Relaxed structures from a DFT study of these cases:
- the Mn-H pair (Mn on Ru's site and interstitial H) in Ru (P63/mmc); 96-site supercell
- Mn on Ru's site in Ru (P63/mmc); 96-site supercell
- interstitial H in Ru (P63/mmc); 96-site supercell

They can include metastable forms, forms that only their symmetry keeps from distorting, and reference structures, such as a clean host or a free molecule. Many lattices were held, and may come from another functional. Learned potentials proposed many of the starting structures, and made any amorphous part.

A supercell with Mn in place of Ru and interstitial H (1 H, 1 Mn and 95 Ru atoms, net moment 1.8 μB), relaxed in r2SCAN:
97
Lattice="10.8325 0 0 -5.4162 9.3812 0 0 0 12.8055" pbc="T T T"
H 0 0.033 0.016
Mn 0 1.61 1.097
Ru 2.721 1.571 1.072
Ru 5.416 1.562 1.067
Ru 8.111 1.571 1.072
Ru -1.36 3.913 1.068
Ru 1.36 3.913 1.068
Ru 4.06 3.908 1.067
Ru 6.773 3.908 1.067
Ru 5.416 6.25 1.071
Ru -2.707 6.255 1.068
Ru 0 6.254 1.068
Ru 2.707 6.255 1.068
Ru -4.037 8.579 1.087
Ru -1.356 8.599 1.067
Ru 1.356 8.599 1.067
Ru 4.038 8.579 1.087
Ru 1.354 0.787 3.21
Ru 4.064 0.783 3.203
Ru 6.769 0.783 3.203
Ru 9.478 0.787 3.21
Ru 0 3.127 3.209
Ru 2.707 3.128 3.199
Ru 5.416 3.127 3.202
Ru 8.125 3.128 3.199
Ru -1.355 5.473 3.203
Ru 1.355 5.473 3.203
Ru 4.062 5.472 3.203
Ru 6.77 5.472 3.203
Ru -2.706 7.816 3.207
Ru 0 7.818 3.202
Ru 2.706 7.816 3.207
Ru 5.416 7.817 3.204
Ru 0 1.565 5.331
Ru 2.71 1.565 5.337
Ru 5.416 1.564 5.338
Ru 8.123 1.565 5.337
Ru -1.355 3.91 5.338
Ru 1.356 3.91 5.338
Ru 4.062 3.908 5.335
Ru 6.771 3.908 5.335
Ru -2.708 6.254 5.337
Ru 0 6.254 5.335
Ru 2.708 6.254 5.337
Ru 5.416 6.255 5.334
Ru -4.061 8.599 5.338
Ru -1.354 8.599 5.335
Ru 1.354 8.599 5.335
Ru 4.061 8.599 5.338
Ru 1.355 0.783 7.469
Ru 4.063 0.782 7.47
Ru 6.769 0.782 7.47
Ru 9.477 0.783 7.469
Ru 0 3.128 7.471
Ru 2.707 3.127 7.47
Ru 5.416 3.127 7.471
Ru 8.125 3.127 7.47
Ru -1.354 5.473 7.47
Ru 1.354 5.473 7.47
Ru 4.063 5.472 7.47
Ru 6.77 5.472 7.47
Ru -2.707 7.817 7.47
Ru 0 7.817 7.469
Ru 2.707 7.817 7.47
Ru 5.416 7.819 7.468
Ru 0 1.569 9.605
Ru 2.712 1.566 9.599
Ru 5.416 1.563 9.603
Ru 8.12 1.566 9.599
Ru -1.356 3.911 9.603
Ru 1.356 3.911 9.603
Ru 4.061 3.908 9.606
Ru 6.772 3.908 9.606
Ru -2.708 6.254 9.602
Ru 0 6.254 9.606
Ru 2.708 6.254 9.602
Ru 5.416 6.252 9.6
Ru -4.058 8.596 9.598
Ru -1.353 8.598 9.604
Ru 1.353 8.598 9.604
Ru 4.058 8.596 9.598
Ru 1.376 0.801 11.716
Ru 4.062 0.783 11.738
Ru 6.771 0.783 11.738
Ru 9.456 0.801 11.716
Ru 0 3.133 11.732
Ru 2.707 3.125 11.742
Ru 5.416 3.127 11.738
Ru 8.126 3.125 11.742
Ru -1.356 5.473 11.739
Ru 1.356 5.473 11.739
Ru 4.064 5.473 11.737
Ru 6.769 5.473 11.737
Ru -2.702 7.813 11.734
Ru 0 7.819 11.739
Ru 2.702 7.813 11.734
Ru 5.416 7.787 11.718

A supercell with Mn in place of Ru and interstitial H (1 H, 1 Mn and 95 Ru atoms, net moment 1.7 μB), relaxed in r2SCAN:
97
Lattice="10.8325 0 0 -5.4162 9.3812 0 0 0 12.8055" pbc="T T T"
Ru -1.387 3.896 1.044
Ru 1.387 3.896 1.044
Ru 0 6.285 1.045
Mn 0 1.555 1.063
Ru 2.716 1.567 1.066
Ru 5.416 1.563 1.067
Ru 8.116 1.567 1.066
Ru 4.06 3.907 1.067
Ru 6.773 3.907 1.067
Ru -2.715 6.26 1.063
Ru 2.715 6.26 1.063
Ru 5.416 6.256 1.068
Ru -4.06 8.595 1.068
Ru -1.353 8.6 1.066
Ru 1.353 8.6 1.066
Ru 4.06 8.595 1.068
H 0 4.679 2.122
Ru 1.35 0.784 3.207
Ru 4.062 0.782 3.202
Ru 6.77 0.782 3.202
Ru 9.482 0.784 3.207
Ru 0 3.091 3.228
Ru 2.714 3.122 3.202
Ru 5.416 3.129 3.202
Ru 8.118 3.122 3.202
Ru -1.382 5.488 3.224
Ru 1.382 5.488 3.224
Ru 4.061 5.474 3.203
Ru 6.771 5.474 3.203
Ru -2.708 7.816 3.202
Ru 0 7.826 3.206
Ru 2.708 7.816 3.202
Ru 5.416 7.82 3.198
Ru 0 1.559 5.336
Ru 2.71 1.564 5.338
Ru 5.416 1.564 5.337
Ru 8.122 1.564 5.338
Ru -1.359 3.906 5.342
Ru 1.36 3.906 5.342
Ru 4.062 3.908 5.336
Ru 6.77 3.908 5.336
Ru -2.712 6.256 5.342
Ru 0 6.259 5.341
Ru 2.712 6.256 5.342
Ru 5.416 6.255 5.334
Ru -4.062 8.598 5.336
Ru -1.354 8.6 5.336
Ru 1.354 8.6 5.336
Ru 4.062 8.598 5.336
Ru 1.355 0.78 7.471
Ru 4.063 0.781 7.471
Ru 6.77 0.781 7.471
Ru 9.478 0.78 7.471
Ru 0 3.125 7.471
Ru 2.708 3.125 7.47
Ru 5.416 3.127 7.471
Ru 8.125 3.125 7.47
Ru -1.355 5.473 7.471
Ru 1.355 5.473 7.471
Ru 4.063 5.472 7.47
Ru 6.77 5.472 7.47
Ru -2.708 7.817 7.47
Ru 0 7.818 7.47
Ru 2.708 7.817 7.47
Ru 5.416 7.819 7.469
Ru 0 1.562 9.61
Ru 2.709 1.564 9.603
Ru 5.416 1.564 9.603
Ru 8.123 1.564 9.603
Ru -1.356 3.908 9.602
Ru 1.356 3.908 9.602
Ru 4.061 3.908 9.605
Ru 6.771 3.908 9.605
Ru -2.709 6.254 9.603
Ru 0 6.255 9.604
Ru 2.709 6.254 9.603
Ru 5.416 6.255 9.605
Ru -4.062 8.598 9.603
Ru -1.354 8.599 9.605
Ru 1.354 8.599 9.605
Ru 4.063 8.598 9.603
Ru 1.351 0.783 11.734
Ru 4.063 0.782 11.737
Ru 6.77 0.782 11.737
Ru 9.482 0.783 11.734
Ru 0 3.118 11.728
Ru 2.71 3.124 11.736
Ru 5.416 3.128 11.737
Ru 8.122 3.124 11.736
Ru -1.359 5.475 11.732
Ru 1.359 5.475 11.732
Ru 4.063 5.474 11.736
Ru 6.769 5.474 11.736
Ru -2.709 7.818 11.737
Ru 0 7.821 11.732
Ru 2.709 7.818 11.737
Ru 5.416 7.82 11.743

A supercell with Mn in place of Ru and interstitial H (1 H, 1 Mn and 95 Ru atoms, net moment 1.6 μB), relaxed in r2SCAN:
97
Lattice="10.8325 0 0 -5.4162 9.3812 0 0 0 12.8055" pbc="T T T"
Mn 0.001 1.564 1.074
Ru 2.711 1.565 1.067
Ru 5.411 1.564 1.073
Ru 8.119 1.571 1.074
Ru -1.359 3.912 1.069
Ru 1.356 3.911 1.067
Ru 4.06 3.907 1.067
Ru 6.771 3.908 1.068
Ru 2.706 6.25 1.073
Ru -2.709 6.254 1.067
Ru -0.002 6.252 1.068
Ru 5.416 6.255 1.068
Ru -4.062 8.593 1.069
Ru -1.357 8.598 1.068
Ru 1.349 8.596 1.073
Ru 4.066 8.591 1.074
Ru 1.35 0.784 3.204
Ru 4.061 0.782 3.202
Ru 6.768 0.783 3.203
Ru 9.482 0.784 3.206
Ru 0 3.122 3.204
Ru 2.706 3.126 3.197
Ru 5.415 3.127 3.203
Ru 8.125 3.127 3.198
Ru -1.356 5.472 3.202
Ru 1.354 5.472 3.202
Ru 4.062 5.471 3.203
Ru 6.77 5.472 3.203
Ru -2.709 7.816 3.202
Ru -0.001 7.817 3.202
Ru 2.707 7.815 3.203
Ru 5.416 7.819 3.198
Ru 0.001 1.564 5.33
Ru 2.71 1.565 5.335
Ru 5.416 1.565 5.337
Ru 8.124 1.566 5.335
Ru -1.354 3.91 5.336
Ru 1.356 3.909 5.335
Ru 4.061 3.908 5.334
Ru 6.772 3.909 5.334
Ru -2.708 6.254 5.338
Ru 0 6.254 5.335
Ru 2.709 6.253 5.337
Ru 5.417 6.255 5.334
Ru -4.061 8.599 5.336
Ru -1.354 8.6 5.335
Ru 1.353 8.599 5.334
Ru 4.064 8.598 5.335
Ru 1.356 0.783 7.468
Ru 4.063 0.783 7.469
Ru 6.767 0.785 7.464
Ru 9.484 0.785 7.465
Ru 0.002 3.129 7.468
Ru 2.708 3.127 7.47
Ru 5.416 3.129 7.469
Ru 8.127 3.131 7.463
Ru -1.353 5.473 7.47
Ru 1.355 5.472 7.469
Ru 4.064 5.472 7.469
Ru 6.771 5.473 7.47
Ru -2.707 7.819 7.47
Ru -0.002 7.816 7.464
Ru 2.709 7.813 7.464
Ru 5.421 7.818 7.463
Ru 0.008 1.568 9.605
Ru 2.709 1.563 9.604
Ru 5.409 1.569 9.598
Ru 8.125 1.597 9.582
Ru -1.356 3.909 9.603
Ru 1.355 3.91 9.604
Ru 4.062 3.909 9.606
Ru 6.774 3.908 9.605
Ru 2.709 6.245 9.598
Ru -2.708 6.254 9.602
Ru 0.001 6.256 9.604
Ru 5.417 6.257 9.605
Ru -4.063 8.598 9.603
Ru -1.352 8.599 9.604
Ru 1.327 8.584 9.582
Ru 4.092 8.584 9.582
H 8.125 0 10.674
Ru 1.349 0.784 11.735
Ru 4.063 0.783 11.738
Ru -0.001 3.122 11.735
Ru 2.706 3.126 11.742
Ru 5.415 3.125 11.738
Ru 8.126 3.135 11.747
Ru -1.355 5.472 11.737
Ru 1.356 5.473 11.738
Ru 4.06 5.473 11.738
Ru 6.769 5.472 11.737
Ru -2.709 7.818 11.737
Ru -0.008 7.813 11.742
Ru 5.424 7.815 11.747
Ru 6.74 0.798 11.76
Ru 9.512 0.801 11.763
Ru 2.707 7.784 11.76

A supercell with Mn in place of Ru and interstitial H (1 H, 1 Mn and 95 Ru atoms, net moment 1.7 μB), relaxed in r2SCAN:
97
Lattice="10.8325 0 0 -5.4162 9.3812 0 0 0 12.8055" pbc="T T T"
Mn 0 1.566 1.065
Ru 2.718 1.568 1.06
Ru 5.416 1.562 1.067
Ru 8.114 1.568 1.06
Ru -1.359 3.913 1.066
Ru 1.359 3.913 1.066
Ru 4.06 3.908 1.067
Ru 6.773 3.908 1.067
Ru -2.706 6.253 1.066
Ru 0 6.254 1.067
Ru 2.706 6.253 1.066
Ru 5.416 6.253 1.06
Ru -4.057 8.591 1.062
Ru -1.353 8.599 1.066
Ru 1.353 8.599 1.066
Ru 4.057 8.591 1.062
Ru 1.381 0.802 3.182
Ru 4.062 0.783 3.201
Ru 6.771 0.783 3.201
Ru 9.451 0.802 3.182
Ru 0 3.132 3.201
Ru 2.707 3.125 3.197
Ru 5.416 3.127 3.201
Ru 8.125 3.125 3.197
Ru -1.356 5.472 3.203
Ru 1.356 5.472 3.203
Ru 4.064 5.474 3.201
Ru 6.769 5.474 3.201
Ru -2.7 7.812 3.198
Ru 0 7.818 3.203
Ru 2.7 7.812 3.198
Ru 5.416 7.786 3.175
H 0 0.003 4.254
Ru 2.717 1.569 5.34
Ru 5.416 1.563 5.336
Ru 8.116 1.569 5.34
Ru -1.354 3.908 5.337
Ru 1.354 3.908 5.337
Ru 4.06 3.909 5.333
Ru 6.772 3.909 5.333
Ru 5.416 6.247 5.339
Ru -2.708 6.255 5.338
Ru 0 6.254 5.335
Ru 2.708 6.255 5.338
Ru -1.355 8.598 5.335
Ru 1.355 8.598 5.335
Ru 0 1.596 5.352
Ru -4.035 8.582 5.359
Ru 4.035 8.582 5.359
Ru 1.359 0.784 7.476
Ru 4.064 0.782 7.471
Ru 6.769 0.782 7.471
Ru 9.474 0.784 7.476
Ru 0 3.131 7.475
Ru 2.708 3.127 7.471
Ru 5.416 3.127 7.469
Ru 8.125 3.127 7.471
Ru -1.355 5.472 7.47
Ru 1.355 5.472 7.47
Ru 4.062 5.471 7.471
Ru 6.77 5.471 7.471
Ru -2.704 7.815 7.475
Ru 0 7.818 7.47
Ru 2.704 7.815 7.475
Ru 5.416 7.814 7.477
Ru 0 1.565 9.611
Ru 2.71 1.565 9.603
Ru 5.416 1.565 9.603
Ru 8.123 1.565 9.603
Ru -1.355 3.91 9.604
Ru 1.355 3.91 9.604
Ru 4.061 3.908 9.606
Ru 6.771 3.908 9.606
Ru -2.708 6.254 9.603
Ru 0 6.254 9.604
Ru 2.708 6.254 9.603
Ru 5.416 6.254 9.606
Ru -4.061 8.598 9.605
Ru -1.353 8.599 9.605
Ru 1.353 8.599 9.605
Ru 4.061 8.598 9.605
Ru 1.351 0.785 11.734
Ru 4.064 0.783 11.737
Ru 6.769 0.783 11.737
Ru 9.481 0.785 11.734
Ru 0 3.123 11.735
Ru 2.707 3.127 11.742
Ru 5.416 3.127 11.738
Ru 8.126 3.127 11.742
Ru -1.354 5.473 11.737
Ru 1.354 5.473 11.737
Ru 4.062 5.472 11.737
Ru 6.771 5.472 11.737
Ru -2.707 7.816 11.738
Ru 0 7.817 11.737
Ru 2.707 7.816 11.738
Ru 5.416 7.819 11.741
